SrHBr (strontium hydride bromide) (P4/nmm, tetragonal)
functional: r2SCAN+U, at the excited state's structure
depth of the Eu²⁺ 5d level below the conduction band minimum: 0.64 eV